When Ca7Ni4Sn13 (space group P4/m) (r2SCAN structure) is calculated with r2SCAN + Boltzmann transport with a constant mean free path (remark: this method missed its lab check; so anisotropic that a polycrystal's value can lie far from the mean), the 295 K ordinary Hall coeff. (low field, B along a, − for electrons, + for holes) is 3.53 ×10⁻¹⁰ m³/C, the low-field ordinary Hall coefficient RH at 295 K for B ∥ c is 29.9 ×10⁻¹⁰ m³/C and the orientationally averaged weak-field ordinary Hall coefficient at 295 K is 12.3 ×10⁻¹⁰ m³/C.
When Sn on Si's site in 3C-SiC (space group F-43m) (neutral) is calculated with PBEsol (partly with r2SCAN force constants) + T-matrix and Boltzmann transport (remark: the same calculation in r2SCAN missed its lab check; may not be converged in the phonon mesh; from a small supercell, whose images affect the defect strongly), the critical defect concentration for a 10% drop in κL at room temperature is 1.6e+18 cm⁻³ and the critical defect concentration for a 50% drop in κL at room temperature is 5.3e+19 cm⁻³.
When Er-substituted wurtzite AlN (4.17% cation-site substitution) (zero external stress, random alloy modelled by one Al46Er2N48 SQS, no domain walls) is calculated with r2SCAN (remark: not checked against measurements), the elastic tensor component C11 is 383 GPa, the elastic tensor component C12 is 137 GPa, the elastic tensor component C13 is 110 GPa, the elastic tensor component C33 is 356 GPa and the elastic tensor component C44 is 115 GPa.
When the C self-interstitial in C (space group Fd-3m, cubic) (ground-state structure at each charge state q) is calculated with HSE06, the Ω_rel for q = +1 with EF at the valence-band maximum is 10.3 Å3, the ΔV_rel (q = +1, EF = EC) is 11.1 Å3, the lower bound over defect orientations of the formation energy change per unit tensile biaxial strain in the (001) plane, charge +1, Fermi level at VBM is -782 meV/%, the maximum dE_f/dε over defect orientations for biaxial tensile strain in the (001) plane, q = +1, EF at the VBM is -228 meV/%, the lowest slope of formation energy vs. tensile strain among defect orientations, uniaxial stress along [110], charge +1, Fermi level at the valence band maximum is -387 meV/% and the max ∂E_form/∂ε for [110] uniaxial stress, tension positive, maximum taken over orientations, charge state q = +1, εF = VBM is -113 meV/%.
We ran PBEsol on r2SCAN geometries on Al diffusion by exchange with a vacancy in Nb2N (niobium nitride) (space group P-31m, trigonal) (Nb-site substitutional–vacancy pair, vacancy also on the Nb site) (remark: the same calculation in r2SCAN missed its lab check) and found that its diffusion activation energy at constant vacancy concentration is 3.00 eV.
We ran r2SCAN+rVV10//rev-vdW-DF2 on OH(ad) on a Rh(111) slab preloaded with 1.9 acac ligands per nm² (1.57 nm² cell, acac: acetylacetonate) (remark: the same calculation in rev-vdW-DF2 missed its lab check on clean surfaces; the slab's lower magnetic state isn't used; the clean surface's cell may differ in width) and found that its shift in adsorption energy vs. the clean surface (positive if weaker) is -0.11 eV.
When the reaction SiMe2(nOct)(NMe2) → C12H28NSi* + H* (by C-H scission; SiMe2(nOct)(NMe2) = (dimethylamino)dimethyl(octyl)silane) on pristine W(110) (1.48 nm² supercell) is calculated with r2SCAN+rVV10 (remark: crowded by its periodic images), the Bader net atomic charge of the reacting W at the saddle point is 0.23 e, the Bader net atomic charge of the reacting C at the saddle point is -1.01 e and the Bader net atomic charge of the reacting H at the saddle point is -0.11 e.
We ran r2SCAN on an In atom (neighbours O at 2.03, 2.14, 2.15 and 2.63 Å; H at 1.75 Å; nearest metal In at 2.99 Å; 1.75 Å from the defect) at an O vacancy holding one H (charge +1; as H on metal; the missing O was bonded to 2 In and 2 Zn; nearest metals In at 2.1 Å, In at 2.3 Å, Zn at 2.5 Å, Zn at 3.1 Å and In at 3.7 Å) in non-crystalline In–Ga–Zn oxide with [In]:[Ga]:[Zn] = 2:1:2 (remark: not checked against measurements; a learned potential made the glass; without the cell's charged background, about 0.2 eV higher per unit of positive charge; with the core hole its sign may differ) and found that its ΔEB(In 1s, initial state) with respect to the pristine-film In average is 0.15 eV and its In 1s binding energy shift without final-state effects, relative to the same atom in the absence of the defect is -0.11 eV.
When a Ga atom (neighbours O at 1.80, 1.83 and 1.84 Å; nearest metal Ga at 2.59 Å; 1.89 Å from the defect) at an O vacancy holding one H (charge 0; as H on metal; the missing O was bonded to 3 Ga; nearest metals Ga at 1.9 Å, Ga at 1.9 Å, Ga at 2.0 Å, Ga at 3.6 Å and Zn at 3.7 Å) in amorphous Ga-Zn mixed oxide with a molar Ga-to-Zn ratio of 5:1 is calculated with r2SCAN (remark: a learned potential made the glass; this form is never the stable one in HSE06), the atomic s spin population ρs in the PAW sphere is 0.061 electrons, the p-projected spin density integrated over the atomic PAW sphere is 0.075 electrons and the atomic d spin population ρd within the PAW radius is 0.015 electrons.
We ran PW6B95-D3(BJ)//ωB97X-D3(BJ) on the gas-phase silylation InF3 + SiH4 → In(SiH3)F2 + HF (remark: not checked against measurements) and found that its enthalpic barrier at 298 K from infinitely separated reactants along the singlet reaction path is 80.2 kJ mol⁻¹.
We ran PBEsol + Boltzmann transport with a constant mean free path on YAgPb intermetallic (space group P-62m, hexagonal) (r2SCAN lattice parameters and atomic positions) (remark: the same calculation in r2SCAN missed its lab check; so anisotropic that a polycrystal's value can lie far from the mean) and found that its 295 K ordinary Hall coeff. (low field, B along a, − for electrons, + for holes) is -30.4 ×10⁻¹⁰ m³/C, its low-field ordinary Hall coefficient RH at 295 K for B ∥ c is 84.3 ×10⁻¹⁰ m³/C and its orientationally averaged weak-field ordinary Hall coefficient at 295 K is 7.83 ×10⁻¹⁰ m³/C.
When an added Ag atom in a-WSi2 (relaxed from the largest voids, site-averaged) is calculated with r2SCAN (remark: not checked against measurements; a learned potential made the glass), the E_sol (ref. bulk Ag) is 0.85 eV.
We ran r2SCAN on an O vacancy decorated with 2 H near the interface of amorphous SiO2 on amorphous InGaZnO4 (model no. 2) (1.7 Å from interface 1 on the amorphous SiO2 side) (remark: one site in one model; includes a wider rearrangement of the stack; the passivant doesn't stay bonded at the defect; its depth differs with its charge; not checked against measurements) and found that its Eb relative to 2 free H atoms (positive if bound), at fixed charge q = +2 is 6.09 eV.
We ran PBEsol on polar orthorhombic (Pca21) ZrO2 with Ca on 3.12% of the cation sites and compensating vacancies on 1.56% of the O sites (stress-free, one quasi-random Zr31CaO63 cell, single domain, axis 1 the long one and 3 along the polarization as counted from fluorite) (remark: not checked against measurements) and found that its elastic tensor component C11 is 350 GPa, its elastic tensor component C22 is 362 GPa, its elastic tensor component C33 is 359 GPa, its elastic tensor component C23 is 124 GPa, its elastic tensor component C13 is 113 GPa and its elastic tensor component C12 is 143 GPa.
When the reaction Al* + 3 F* + NMe3(g) → AlF3(NMe3)(g) at the added Al atom (originally bonded to 5 F) on α-AlF3(01-12) with one extra AlF3 formula unit (1.92 nm² surface cell) is calculated with ωB97M-V//r2SCAN+rVV10 (remark: not checked against measurements), the overall reaction energy per removed atom is 1.26 eV.
When an O atom (bonded to 3 Ga at 1.85 to 1.98 Å) in non-crystalline Ga2O3 (quenched structure 2, no defects) is calculated with r2SCAN with semicore states (remark: such values missed their lab check; a learned potential made the glass), the oxygen-17 quadrupolar coupling C_Q is 3.90 MHz.
We ran HSE06 + one-dimensional multiphonon theory on interstitial Ir in monoclinic HfO2 (μ_tot(q = 0) = 1 μB, μ_tot(q = -1) = 0 μB, q = 0 in a metastable atomic configuration) (remark: one charge is never the lowest (negative U); such values missed their lab check badly, and real capture can be far faster) and found that its σn (direct multiphonon, 300 K, q = 0) is 1.8e-18 cm², its σn (direct multiphonon, 150 K, q = 0) is 3.7e-19 cm², its σn (direct multiphonon, 450 K, q = 0) is 7.5e-18 cm², its electron trapping coefficient at room temperature via direct multiphonon emission, trap charge state 0 prior to capture is 1.7e-11 cm³/s and its apparent activation energy for thermally activated electron capture, from σn(T) near 300 K, capture at charge 0 is 0.08 eV.
When O_i in low-density a-InGaZnO4 (ρ = 5.53 g/cm³) (site that forms a peroxide in charge state 0, with one O bonded to Zn at 1.96 Å and In at 2.13 Å and the other to In at 2.18, 2.24 and 2.33 Å, EF at the CBM, relative to ½O2) is calculated with DD-PBE0 (remark: a learned potential made the glass; not checked against measurements, and a related check on crystals missed; one site in one model; includes a lasting rearrangement of the glass), the formation energy at charge -2 is -1.79 eV.
When H3PO4-mediated Si–O bond hydrolysis in Si(OH)2F–OSi(OH)3 (SiO2 cluster model) in water (3 additional explicit water molecules, 1 M etchant, associative mechanism) is calculated with r2SCAN-D4/SMD//B3LYP-D4 (remark: this method missed its lab check), the ΔG‡(25 °C, largest rise from reactants or any earlier minimum) is 41.2 kJ mol⁻¹ and the log₁₀(k_TST/s⁻¹) per bond (25 °C, [etchant] = 1 M) is 5.6.
We ran LAK + defect scattering theory on substitutional O (O_Si) in the off-centre configuration in TiSi2 (titanium silicide) (space group Fddd, orthorhombic) (a < b < c axis setting) (remark: not checked against measurements) and found that its Δρ0,avg/c in the dilute limit is 31.2 μΩ cm per at.%.
We ran r2SCAN on HfO2 with the monoclinic P21/c structure, Sr acceptors on 3.12% of the cation sublattice, O-site vacancies (1.56%) providing charge compensation (zero pressure, one Hf31SrO63 SQS) and found that its average clamped static dielectric constant is 17.8, its ε_min^S (static, smallest principal value) is 14.9, its second-largest principal static permittivity at constant strain is 18.7 and its maximum principal static dielectric constant, strain-clamped is 19.9.
When SiI2N(CH3)2_ads → SiIN(CH3)2_ads + I_ads on silicon-terminated TaSi2(10-12) is calculated with harmonic transition-state theory on r2SCAN+rVV10//rev-vdW-DF2 (remark: the same calculation in rev-vdW-DF2 missed its lab check on barriers), the log10 k_fwd (s⁻¹) at 200 °C is 8.1, the log10 k_fwd (s⁻¹) at 300 °C is 8.9 and the log10 k_fwd (s⁻¹) at 400 °C is 9.5.
We ran HSE06 on r2SCAN geometries on an O atom (bonded to 3 In and 1 Zn at 2.10 to 2.20 Å) in non-crystalline In–Ga–Zn oxide with [In]:[Ga]:[Zn] = 1:2:1 (quenched structure 3, no defects) (remark: such values missed their lab check; a learned potential made the glass) and found that its oxygen-17 quadrupolar coupling C_Q is -3.15 MHz.
We ran HISS on a threefold-coordinated Ga atom with one dangling bond and three N neighbours, near the interface between SiO2 and the polar faces of GaN (0.7 Å into the GaN from interface 1, the Ga face, (0001), of GaN against SiO2, total charge 0, reaction: among the atoms of Ga• + HCl, a step that breaks O-H and forms Ga-Cl) (remark: one path at one site in one model; an end point may not be fully relaxed; not checked against measurements) and found that its energy change from the isolated neutral dangling bond and gaseous HCl to the initial state is -0.30 eV and its reaction energy from isolated reactants to isolated products is 0.61 eV.
When Al(N(CH3)2)(EtCp) adsorbed on Al/Ir-terminated IrAl(110) is calculated with optB88-vdW//rev-vdW-DF2 (remark: the same calculation in rev-vdW-DF2 missed its lab check), the formation energy relative to Al(s), CH4(g), NH3(g) and H2(g) is 5.36 eV.
We ran PBEsol at r2SCAN's lattice on interstitial H in zinc-blende CdTe (space group F-43m) (charge -1, C2v symmetry) and found that its mean H–Cd distance over 2 neighbors of the defect H atom in a 64-site cell with one k-point is 1.948 Å.
We ran LAK on r2SCAN geometries on a Zn atom (bonded to 4 O; 2.57 Å from the defect) at interstitial H (charge -1; as a hydroxyl; nearest metals Zn at 2.5 Å, Zn at 2.6 Å, Zn at 2.6 Å, In at 2.9 Å and In at 2.9 Å) in non-crystalline In–Ga–Zn oxide with [In]:[Ga]:[Zn] = 5:1:3 (remark: such values missed their lab check; a learned potential made the glass; metals trap two of the electrons, and in HSE06 such forms are almost never as stable as charge +1; includes a lasting rearrangement of the glass) and found that its ⁶⁷Zn NQCC (C_Q) is -19.0 MHz.
We ran r2SCAN+rVV10 on AlMeCl2 adsorbed on bare Ge(100), with buckled dimers (p(2×2)) (associative (non-dissociative) adsorption at 0.78 nm⁻²) and found that its Bader charge on the adsorbate (net, positive for electron loss) is 0.07 e and its E_vac(after adsorption) − E_vac(before adsorption) is 0.01 eV.
We ran HSE06 on r2SCAN geometries on Al-site Tl at the (11-20) prism-plane stacking fault in AlN (aluminum nitride) (space group P63mc, hexagonal) (displacement vector 1/2[1-101], charge state 0) (remark: not checked against measurements) and found that its segregation energy at the site closest to the fault plane (negative = bound) is -0.403 eV.
When F adsorbed on clean Al(110), coverage 4.4 nm⁻² (0.90 nm² surface cell) is calculated with rev-vdW-DF2//r2SCAN+rVV10 (remark: a rebuilt layer, which a real surface needn't reach; r2SCAN+rVV10 missed its lab check on level shifts), the Φ is 5.04 eV and the modification-induced work function change, ΔΦ is 0.78 eV.
We ran transition-state theory on rev-vdW-DF2//r2SCAN+rVV10 on the reaction Si(nBu)(OH)3 → Si(nBu)(OH)2* + OH* (Si(nBu)(OH)3 = butyltrihydroxysilane) on pristine TiN(100) (lateral cell area 1.16 nm², under 10 Pa of gas) (remark: this method missed its lab check on sticking probabilities; with estimated vibrations) and found that its log10(k/s⁻¹) from the adsorbed state at 250 °C is 7.1.
When B substituting for Al in α-Al2O3 is calculated with r2SCAN, the N_unpaired (q = +1) is 1, the N_unpaired (q = 0) is 0.0, the N_unpaired (q = -1) is 1, the N_unpaired (q = -2) is 0.0 and the μ_B in the PAW sphere at defect charge state q = -1 is 0.39 Bohr magnetons.